DFT results

formula & space group & system & theory & remark & result \\
\hline
a-Al2O3 slab with 7.2 surface OH per nm² & - & reaction O-H* + Mo(PhEt)2 → O-Mo(PhEt)(PhEt·H)* (Mo(PhEt)2 = bis(ethylbenzene)molybdenum) at a full inhibitor layer of aniline (bound by aniline + OH* → C6H6N* + H2O; 4.5 per nm²), 1.11 nm² supercell, gas pressure 10 Pa & transition-state theory on r2SCAN+rVV10 & not checked against measurements; a structure isn't fully relaxed; a surface atom is drawn up, over an unknown barrier; crowded by its periodic images; from a constrained structure, not a true saddle; one patch of a glass that a learned potential made; the final products' energy is unknown; the slab has a lower form; with estimated vibrations & common logarithm of the net per-site reaction rate in s⁻¹ at 150 °C, competition from other reactions ignored -107.1; common logarithm of the net per-site reaction rate in s⁻¹ at 250 °C, competition from other reactions ignored -87.1; common logarithm of the net per-site reaction rate in s⁻¹ at 350 °C, competition from other reactions ignored -73.5 \\
GaAs (gallium arsenide) & - & As-site Bi, uncharged & PBEsol (partly with r2SCAN force constants) + T-matrix and Boltzmann transport & the same calculation in r2SCAN missed its lab check & number density of defects degrading the 300 K lattice thermal conductivity by 10% 6e+18 cm⁻³; number density of defects degrading the 300 K lattice thermal conductivity by 50% 1.6e+20 cm⁻³ \\
gas-phase electron-impact dissociative ionization e + MoOCl(NH2) → MoCl(NH2)⁺ + O + 2e & - & - & ωB97M-V//ωB97X-D3(BJ) & not checked against measurements; a ground state's spin is unsure & 0 K thermochemical threshold energy 14.09 eV \\
aqueous conversion of [Ti(CH3O3S)(OH)3(H2O)2] (distorted octahedral, singlet, ligand bound by 1 sulfuryl O) to [Ti(CH3O3S)(OH)3(H2O)] (trigonal bipyramidal, singlet, ligand bound by 1 sulfuryl O) & - & balanced by liquid water; ligand, in any protonation state: methanesulfonate & r2SCAN-D4/SMD//B3LYP-D4 with no outer waters & not checked against measurements & standard free energy change ΔG° at 25 °C 14.0 kJ mol⁻¹ \\
a free-standing (110) film of 6 cation layers cut from tetragonal (P42/nmc) Hf0.5Zr0.5O2 & - & indexed on a 3.6 × 3.6 × 5.2 Å cell, Hf and Zr in alternate planes, at -1.5% biaxial strain, bare & one-shot HSE06 on r2SCAN+rVV10 orbitals and geometries & this method missed its lab check; it may have no barrier to the lower form; only metastable; the k-mesh can miss a band edge & IE from the bulk valence band edge (two-face mean) 8.95 eV \\
free-standing (011) slab of monoclinic (P21/c) HfO2 with 8 cation layers & - & 1 O replaced by 2 Cl apiece on each surface per 37 Å² cell & r2SCAN+rVV10 & not checked against measurements & out-of-plane distance between metal-ion layers 1 and 2, numbered from each free surface and averaged over the two 1.461 angstrom; out-of-plane distance between metal-ion layers 2 and 3, numbered from each free surface and averaged over the two 2.156 angstrom; out-of-plane distance between metal-ion layers 3 and 4, numbered from each free surface and averaged over the two 1.518 angstrom; out-of-plane distance between metal-ion layers 4 and 5, numbered from each free surface and averaged over the two 2.157 angstrom \\
two-atom system of uncharged F and Hf in free space & - & in the lowest electronic state located & scalar-relativistic r2SCAN & - & HOMO level at 0.2 Å separation -3.17 eV; HOMO level at 0.25 Å separation -3.10 eV; HOMO level at 0.3 Å separation -3.17 eV; HOMO level at 0.35 Å separation -3.99 eV; HOMO level at 0.4 Å separation -4.20 eV; HOMO level at 0.45 Å separation -5.07 eV \\
hydrolytic cleavage of Si(CH3)(OH)2-OSiH3 (model cluster for low-k SiOCH) at its Si–O bond with the aid of NH3 in aqueous medium & - & 3 additional explicit H₂O, etchant at 1 mol L⁻¹, associative reaction path & ωB97M-V/SMD//B3LYP-D4 & this method missed its lab check & Eel(reactant complex) − Eel(separated reactants) -43.8 kJ mol⁻¹; electronic energy of the first transition state (Si–O bond formation with hydrogen transfer) with respect to the isolated reactants -3.0 kJ mol⁻¹; ΔEel(separated reactants → intermediate adduct) -19.0 kJ mol⁻¹; Eel(TS2, Si–O cleavage) − Eel(separated reactants) -4.9 kJ mol⁻¹; electronic energy change from the isolated reactants to the product complex -41.5 kJ mol⁻¹ \\
substitutional F at the O site in a-InGaZnO with In:Ga:Zn = 2:1:3 & - & at the oxygen site bound to zinc at 1.98 and 2.08 Å and to indium at 2.17 and 2.22 Å prior to defect formation & HISS & a learned potential made the glass; not checked against measurements; one site in one model; in a larger cell the conduction band may take its electrons & Ec − ε(+1/-1) -1.01 eV \\
bixbyite In2O3 & Ia-3 & Al on In's site next to C on O's site, charge +2, on the In site with 6 O at 2.13 to 2.23 Å, atom: O with 1 C at 1.29 Å and 2 In at 2.26 to 2.40 Å, 1.3 Å from the defect & r2SCAN ΔSCF & such values missed their lab check; less sure, as charge may have moved towards the hole & ΔEB(O 1s) relative to the perfect crystal 2.95 eV; final-state contribution to the O 1s core-level shift relative to the perfect crystal 0.36 eV \\
3C-SiC & F-43m & C-site O, defect charge +1, spin moment 1 μB, 1×10²⁰ defects per cm³, phonon-electron scattering not included & HSE06 (partly with r2SCAN force constants) + T-matrix and Boltzmann transport & the same calculation in r2SCAN missed its lab check on dopants that give free carriers; the defect's scattering is probably a little low; leaves out scattering by the defect's spin or reorientation & drop in κ_lat at T = 300 K 48 %; defect contribution to the thermal resistivity at 300 K 1.7 m K/kW \\
gaseous HfF(NH2) & - & name: amidofluorohafnium & binary-encounter-Bethe (BEB) theory on Hartree-Fock orbitals with an ωB97M-V threshold & not checked against measurements; Hartree-Fock's electronic state may differ from DFT's; the spin-orbit correction may lower a closed shell slightly too much & peak total electron-impact ionisation cross-section 8.26 Å²; electron energy E_max at peak ionization cross section 70 eV \\
second intermediate in the aqueous cleavage of the B-O bond of B(OH)2-OB(OH)2 (a cluster model of B2O3) by water & - & 3 further explicit waters, in pure water, associative path; at this point: adduct & B3LYP-D4/C-PCM & - & length of the B–O bond to the leaving group 1.492 angstrom \\
a-InGaZnO (In:Ga:Zn = 2:1:1) & - & O atom (bonded to 4 In; 2.61 Å from the defect) at interstitial H (charge -1; as H on metal; nearest metals Zn at 1.6 Å, In at 2.0 Å, In at 2.4 Å, Zn at 2.8 Å and Ga at 3.7 Å) & LAK on r2SCAN geometries & such values missed their lab check; a learned potential made the glass; usually not the lowest form at this charge; includes a lasting rearrangement of the glass & ¹⁷O quadrupolar coupling constant C_Q -2.07 MHz \\
the reaction AlH3Cl* → AlH2Cl* + H* on Al/Sc-terminated Al3Sc(111) & - & - & RPBE//rev-vdW-DF2 & the saddle has no imaginary mode on a rigid slab; the saddle is mainly another motion than the bond's breaking; the top lies below the separated reactants or products & barrier height from the adsorbed reactant to the transition state -0.08 eV \\
wurtzite Al0.67Sc0.33N with Ga on 16.7% of the cation sites & - & (0001) film at -3% biaxial strain, one quasi-random Al24Sc16Ga8N48 cell, uniform polarization reversal through the layered hexagonal structure & DFT-LDA & not checked against measurements & energy barrier for polarization reversal 461.3 meV per formula unit; energy difference between the reversed and initial states at fixed dopant positions 1.2 meV per formula unit \\